Simulation summary

Formula  Space group  Case  Theory  Calculated widest band gap in the vicinity of the Fermi level [eV]  Calculated ε(lowest unoccupied) − ε(highest occupied) [eV]  Total spin moment ms of the cell [μB]  Maximum spin magnetic moment on a single atom [μB]
Zn2SiO5  Cm  Cu_Zn defect, 1-in-8 replacement  DFT-HSE06  2.722  2.722  1  0.777